Computed values

decomposition of Ru(C6H6)* to Ru* + C6H6* on Al-terminated RuAl(100) pre-dosed with 9.3 Al per nm², 1.07 nm² cell | rev-vdW-DF2 (remark: this method missed its lab check on clean surfaces' barriers; only an estimate, as no saddle converged; it binds differently on the clean surface; the clean surface's value is doubtful) | transition-state destabilization relative to the clean surface, both energies referenced to the gas (positive = less stable): -1.80 eV
the reaction BH3* → BH2* + H* on Ru(0001) precovered with 3.1 Me-amd per nm², 1.59 nm² cell, Me-amd: N,N'-dimethylacetamidinate | optB88-vdW//rev-vdW-DF2 (remark: the same calculation in rev-vdW-DF2 missed its lab check on clean surfaces' barriers; the clean surface's cell may differ in width) | transition-state destabilization relative to the clean surface, both energies referenced to the gas (positive = less stable): 0.19 eV
reaction Rh(acac)(CO)2* → Rh(CO)2* + acac* on Rh(211) precovered with 7.3 CO per nm², 1.78 nm² cell, acac: acetylacetonate | rev-vdW-DF2 (remark: this method missed its lab check on clean surfaces' barriers; it binds differently on the clean surface) | transition-state destabilization relative to the clean surface, both energies referenced to the gas (positive = less stable): 2.12 eV
dissociation of adsorbed HCOOH to adsorbed CHOH and O on Ir(111) with 3.1 preadsorbed acetylacetonate ligands per nm², 1.61 nm² cell, acac: acetylacetonate | optB88-vdW//rev-vdW-DF2 (remark: the same calculation in rev-vdW-DF2 missed its lab check on clean surfaces' barriers; the layer has a lower arrangement that the search missed; counts from the reactant's rearranged layer; the top may be too high, as its layer is in a higher form than the reactant's; the search may have missed a lower arrangement of the layer; it binds differently on the clean surface; the clean surface's cell may differ in width) | transition-state destabilization relative to the clean surface, both energies referenced to the gas (positive = less stable): 0.95 eV
the reaction BH3* → BH2* + H* on Mo(110) precovered with 10.7 O per nm², 1.12 nm² cell | rev-vdW-DF2 (remark: this method missed its lab check on clean surfaces' barriers; the layer has a lower arrangement that the search missed; the layer rearranges into a higher form than its reference, and a lower one may exist) | transition-state destabilization relative to the clean surface, both energies referenced to the gas (positive = less stable): 0.50 eV
the reaction Pt(CH3)3(Cp)* → Pt(CH2)(CH3)2(Cp)* + H* on Si-terminated PtSi(011) (axes b < a < c) precovered with 3.8 N(CH3)2 per nm², 1.58 nm² cell | r2SCAN+rVV10//rev-vdW-DF2 (remark: the same calculation in rev-vdW-DF2 missed its lab check on clean surfaces' barriers; it binds differently on the clean surface) | transition-state destabilization relative to the clean surface, both energies referenced to the gas (positive = less stable): 0.79 eV
MoOCl3–Cl bond-breaking step MoOCl4* → MoOCl3* + Cl* on Si-terminated t-MoSi2(112) with 6.5 CH3 nm⁻² preadsorbed, 1.24 nm² cell | RPBE//rev-vdW-DF2 (remark: the layer has a lower arrangement that the search missed; the barrier may be too high, as the path starts above the reactants' lowest state; the surface itself rearranges; the layer rearranges into a higher form than its reference, and a lower one may exist; may include a further rebuilding of the surface) | transition-state destabilization relative to the clean surface, both energies referenced to the gas (positive = less stable): 3.81 eV
dissociation of adsorbed SiHCl3 into SiHCl2* and Cl* on Si-terminated Mo3Si(110) bearing 3.0 CO per nm², 1.35 nm² cell | optB88-vdW//rev-vdW-DF2 (remark: the same calculation in rev-vdW-DF2 missed its lab check on clean surfaces' barriers; DFT didn't follow the whole path; the clean surface's value is doubtful) | transition-state destabilization relative to the clean surface, both energies referenced to the gas (positive = less stable): 0.00 eV